Computed values

DFT (PBEsol) predicts that LiZnAl₆ (Fm-3m) has a density of 3.05 g/cm³ and a states at Fermi level of 0.40 per eV per atom. DFT (r2SCAN) gives Ti₃ReC₄ (R-3m) a density of 7.79 g/cm³, a cohesive energy of 7.12 eV/atom and a states at Fermi level of 0.38 per eV per atom. r2SCAN+rVV10 predicts that BaCu₄S₃ (Cmcm) has a density of 5.67 g/cm³ and a cohesive energy of 4.25 eV/atom. DFT (r2SCAN) predicts that TmPt₂Al (P6₃/mmc) has a density of 13.47 g/cm³, an energy above competing phases of 18 meV/atom and a states at Fermi level of 0.50 per eV per atom. DFT (r2SCAN) gives Zr₃SiO₈ (I-42m) a density of 5.54 g/cm³ and an energy above competing phases of 47 meV/atom. rev-vdW-DF2 predicts that NaNb₂O₄Br₃ (Cmm2) has a density of 3.93 g/cm³. DFT (r2SCAN) gives BaMg2(AsO4)2 (R-3) a density of 4.55 g/cm³, an energy above competing phases of -21 meV/atom and a cohesive energy of 4.96 eV/atom. DFT (r2SCAN) gives chalcopyrite NaPN2 (I-42d) a density of 3.16 g/cm³. r2SCAN+rVV10 gives antiperovskite K₃OI a density of 2.99 g/cm³, an energy above competing phases of -4 meV/atom and a cohesive energy of 2.85 eV/atom. DFT (r2SCAN) predicts that LuZnSiAs (P4/nmm) has a density of 7.80 g/cm³, an energy above competing phases of 305 meV/atom, a cohesive energy of 3.88 eV/atom and a states at Fermi level of 0.23 per eV per atom. r2SCAN+rVV10 gives ScRh(BO3)2 (R-3) a density of 4.66 g/cm³, an energy above competing phases of 19 meV/atom and a cohesive energy of 6.52 eV/atom. r2SCAN+rVV10 gives RbCdF3 (Pm-3m) a density of 5.00 g/cm³, an energy above competing phases of -12 meV/atom and a cohesive energy of 3.71 eV/atom. Experimentally, it has a density of 4.971 g/cm³ (perovskite (cubic), 298 K, X-ray). DFT (PBEsol) predicts that ThIr₂Be₂ (I4/mmm) has a density of 13.90 g/cm³ and a states at Fermi level of 0.35 per eV per atom. DFT (r2SCAN) predicts that MgNi₂P₂ (I4/mmm) has a density of 5.16 g/cm³, an energy above competing phases of 22 meV/atom, a cohesive energy of 4.15 eV/atom and a states at Fermi level of 0.41 per eV per atom. rev-vdW-DF2 gives ordered Ga₀.₇₅Al₀.₂₅Se (P3m1) a density of 4.59 g/cm³ and an energy above competing phases of 11 meV/atom. r2SCAN+rVV10 gives NbS2Cl2 (Cm) a density of 3.59 g/cm³, an energy above competing phases of 103 meV/atom and a cohesive energy of 4.29 eV/atom. As measured, NbS2Cl2 (monoclinic, C2/m) has a density of 3.45 g/cm³ (X-ray density). DFT (PBEsol) predicts that La₆CuZn (P4/mmm) has a density of 6.94 g/cm³ and a states at Fermi level of 1.40 per eV per atom. DFT (r2SCAN) gives HfTe (P-6m2) a density of 10.87 g/cm³, an energy above competing phases of 35 meV/atom, a cohesive energy of 5.12 eV/atom and a states at Fermi level of 0.09 per eV per atom. DFT (r2SCAN) predicts that CaMg₂P₂ (P-3m1) has a density of 2.32 g/cm³, an energy above competing phases of -109 meV/atom and a cohesive energy of 3.60 eV/atom. r2SCAN+rVV10 gives RbMgHF₂ (Pmma) a density of 3.71 g/cm³, an energy above competing phases of 17 meV/atom and a cohesive energy of 3.85 eV/atom. DFT (r2SCAN) predicts that TaBe₂ (P6/mmm) has a density of 9.70 g/cm³, an energy above competing phases of 21 meV/atom, a cohesive energy of 5.41 eV/atom and a states at Fermi level of 0.30 per eV per atom. Measurements on TaBe2 (Fd-3m) find a density of 9.577 g/cm³ (X-ray density). DFT (r2SCAN) predicts that ZrN₂ (I4/mcm) has a density of 6.57 g/cm³, an energy above competing phases of 456 meV/atom, a cohesive energy of 6.03 eV/atom and a states at Fermi level of 0.13 per eV per atom. r2SCAN+rVV10 predicts that BaHgSn (P6₃mc) has a density of 7.58 g/cm³, an energy above competing phases of -26 meV/atom, a cohesive energy of 2.86 eV/atom and a states at Fermi level of 0.08 per eV per atom. DFT (r2SCAN) gives CaAl₂S₄ (I-4) a density of 2.27 g/cm³ and an energy above competing phases of 48 meV/atom. DFT (PBEsol) gives LiGaS₂ (I-42d) a density of 2.97 g/cm³. As measured, LiGaS2 (Pna21) has a density of 2.94 g/cm³ (calculated X-ray density). DFT (r2SCAN) gives Ba₄AlSi₃ (Pmc2₁) a density of 4.17 g/cm³, an energy above competing phases of 32 meV/atom, a cohesive energy of 3.67 eV/atom and a states at Fermi level of 0.34 per eV per atom. r2SCAN+rVV10 predicts that CsInSBr₂ (Cm) has a density of 4.31 g/cm³, an energy above competing phases of 44 meV/atom and a cohesive energy of 3.24 eV/atom. DFT (r2SCAN) predicts that Cs2AgPdCl5 (P4/mmm) has a density of 4.04 g/cm³, an energy above competing phases of -13 meV/atom and a cohesive energy of 3.09 eV/atom. DFT (r2SCAN) predicts that Y2ScMg2Ga (P4/mmm) has a density of 3.86 g/cm³, an energy above competing phases of 59 meV/atom, a cohesive energy of 3.37 eV/atom and a states at Fermi level of 0.69 per eV per atom. DFT (r2SCAN) predicts that LiMg₂Sn₂ (P-3m1) has a density of 3.93 g/cm³, a cohesive energy of 2.41 eV/atom and a states at Fermi level of 0.448 per eV per atom. DFT (r2SCAN) predicts that C₂HN₃ (Cc) has a density of 3.32 g/cm³, an energy above competing phases of 411 meV/atom and a cohesive energy of 5.00 eV/atom. DFT (r2SCAN) gives Zr₃Se₄ (Cmmm) a density of 6.24 g/cm³, an energy above competing phases of 89 meV/atom, a cohesive energy of 5.37 eV/atom and a states at Fermi level of 0.57 per eV per atom.